At the HISS level, a missing O atom complexed with a C-on-Al substitution in α-aluminum oxide (μ<sub>tot</sub>(q = +3) = 0 μB, μ<sub>tot</sub>(q = +2) = 1 μB, q = +3 in a metastable atomic configuration) (remark: one charge is never the lowest (negative U); such values missed their lab check) shows a reorganisation energy λ for q = +3, starting at the q = +2 equilibrium geometry of 2.55 eV, a Huang–Rhys factor S for relaxation in charge state +3 from the geometry of charge state +2 of 33, an effective harmonic phonon energy of the q = +3 potential energy curve in the +3/+2 configuration coordinate diagram of 74 meV, a reorganisation energy λ for q = +2, starting at the q = +3 equilibrium geometry of 2.51 eV, a Huang–Rhys factor S for relaxation in charge state +2 from the geometry of charge state +3 of 30 and an effective harmonic phonon energy of the q = +2 potential energy curve in the +3/+2 configuration coordinate diagram of 80 meV.

According to RPBE, Th diffusion along the coincidence interface of Ir(111) with N-terminated wurtzite AlN(000-1) (periodic interface cell with 4:3 surface cells, 30° between the lattices, AlN strain 1% × 1%) (remark: the same calculation in r2SCAN missed its lab check; an idealized interface; may depend on the cell's width) has a Q along [-101] (formation + migration) of 2.93 eV, a Q along [1-21] (formation + migration) of 2.93 eV, an activation energy in the easiest direction minus the bulk value of 0.07 eV and an activation energy in the easiest direction minus the bulk value, plus the segregation energy of -4.08 eV.